First-principles data

scheelite-type yttrium orthoarsenate by r²SCAN → density 5.40 g cm⁻³, ΔE vs. competing phases 7 meV per atom, cohesive energy E_c 5.67 eV atom⁻¹; vs expt.: YAsO4 (chernovite (zircon type), I41/amd): density 4.85 g/cm³
Bi3MoO7 [C2] by HSE → theoretical band-gap energy 2.00 eV
nordenskiöldine (CaSn(BO3)2) by harmonic phonons in HSE06 (as a correction to r²SCAN's) → average phonon frequency (HSE06) 536 cm^-1, E_ZPE from HSE06 phonons 99.7 meV per atom, minimum phonon frequency over cell-doubling q-points from HSE06 (negative values denote imaginary frequencies) 80 cm^-1, HSE06 phonon cutoff frequency ω_max 1416 cm^-1
NaSmTe2 [R-3m] by r²SCAN (remark: 4f moments left out) → net magnetic moment μ 0.00 Bohr magnetons per atom
Ba3SnO5 [I4/mcm] by MPB, on r²SCAN with the gap of HSE06 → short-wavelength limit of anomalous group-velocity dispersion in a waveguide 674 nm
Hf2ZrN4 [Cmcm], temperature: 300, mass of: N, mass: 100.0 by Boltzmann equation in r²SCAN, with N's mass set to 100 → coherence fraction κ_C/(κ_P + κ_C) at 300 K from r2SCAN BTE calculations with one element's mass modified 7.13 %, four-phonon contribution to the total scattering rate of heat-carrying phonons at 300 K with one element's mass modified (BTE, r2SCAN) 9.9 %, phonon MFP at 50% κ_L accumulation at 300 K from the r2SCAN BTE with the atomic mass of one element modified 10.2 nm, lattice thermal conductivity along the a axis at 300 K from the Boltzmann transport equation in r2SCAN with the atomic mass of one element changed 9.66 W/m·K, b-axis lattice thermal conductivity at 300 K (BTE, r2SCAN) with the atomic mass of one element changed 6.05 W/m·K, κ_ph ∥ c (300 K, phonon BTE, DFT-r2SCAN, modified mass for one element) 4.11 W/m·K
Ba3TiNb4O15 [Pc] by r²SCAN → density 5.57 g cm⁻³, ΔE vs. competing phases 14 meV per atom, cohesive energy E_c 6.61 eV atom⁻¹
CaCd4Te5 [I-4m2] by r²SCAN+rVV10 → density 5.16 g cm⁻³, ΔE vs. competing phases 82 meV per atom, cohesive energy E_c 2.72 eV atom⁻¹
Cr2SnTeO8 [Cmmm] by r²SCAN+U (remark: without scattering by spins) → lattice thermal conductivity along the a axis at 300 K from the Boltzmann transport equation with r2SCAN+U 33.48 W/m·K, b-axis κ_L at 300 K from the phonon BTE with r2SCAN+U 25.68 W/m·K, lattice thermal conductivity along the c axis at 300 K (BTE, r2SCAN+U) 47.47 W/m·K, maximum directional κ_L at 300 K from the r2SCAN+U phonon Boltzmann transport equation 47.47 W/m·K, κ_l,avg (300 K, isotopically pure, BTE, r²SCAN+U) 36.97 W/m·K
Tb4TeS3 [P6_3/mmc] by r²SCAN+rVV10 → E_form -2.17 eV atom⁻¹
Zn3BeTe4 [I-42m] by G₀W₀@r²SCAN (with r²SCAN's spin-orbit coupling added) → theoretical lowest direct energy gap at the G0W0 level including spin–orbit interaction 2.82 eV, theoretical direct QP gap minus fundamental QP gap (G_0W_0, SOC included) 0.00 eV
MgAl2GeN4 [Pmn2_1], temperature: 300 by Boltzmann equation in PET-MAD, on a structure that the potential relaxed and DFT didn't → wave-like tunneling fraction of κ_L at 300 K from the Boltzmann transport equation with a machine learning potential 0.00 %, four-phonon scattering fraction for heat-carrying phonons at 300 K (BTE, MLIP) 2.0 %, mean free path above which phonons carry half of the heat at 300 K (Boltzmann transport, machine-learned potential) 324.9 nm, κ_ph(300 K) along a from Boltzmann transport with a machine-learned force field 87.65 W/m·K, κ_L along b at 300 K (BTE, MLIP) 83.90 W/m·K, MLIP-based BTE lattice thermal conductivity along c at 300 K 85.51 W/m·K
Mg4VO5 [C2/m], temperature: 300 by Boltzmann equation in r²SCAN+U (remark: without scattering by spins) → minimum over directions of the lattice thermal conductivity κ_l at 300 K from Boltzmann transport using r2SCAN with a Hubbard U correction 21.40 W/m·K
tetragonal TlInSe2 [I4/mcm] by perturbation theory (r²SCAN) → high-frequency dielectric constant ε_∞ used in the AMSET calculation 8.4
DyMgAl [P-62m] by time-dependent LDA → TDDFT principal electron energy-loss peak position 13.0 eV
Ba2AsI [R-3m] by r²SCAN+rVV10 → largest principal value of the r2SCAN BTE lattice thermal conductivity tensor at 300 K 2.32 W/m·K
K2Te3O7 [P-1] by r²SCAN → density 4.17 g cm⁻³, ΔE vs. competing phases 25 meV per atom, cohesive energy E_c 3.73 eV atom⁻¹
Li2Cd2O3 [C2/m] by r²SCAN → net magnetic moment μ 0.00 Bohr magnetons per atom
Ca4AsCl5 [Cmmm] by r²SCANh → average volume per atom 27.7 A^3/atom
CuAs [P6_3/mmc] by isotropic Eliashberg theory in PBEsol → superconducting critical temperature T_c from the isotropic Eliashberg equations 3.5 K
BaZnO2 (barium zinc oxide) [P3_121] by HSEsol → net magnetic moment μ 0.00 Bohr magnetons per atom
Mn4RuAl5 [P4/m] by r²SCAN → shear elastic modulus 67 GPa, Young's modulus E 167 GPa
InAlSeS2 [Cmc2_1] by HSE → theoretical minimum direct band gap 2.93 eV, theoretical fundamental gap including spin–orbit effects 2.78 eV, density 3.70 g cm⁻³, ΔE vs. competing phases 38 meV per atom
Fe5Co6Ge [Immm] by r²SCAN+DMFT at 600 K with a fixed double counting, paramagnetic, with an assumed rate for phonons → dc resistivity ρ at T = 600 K (DMFT) 128.3 uOhm cm, DMFT thermopower in the paramagnetic state at 600 K -15 uV/K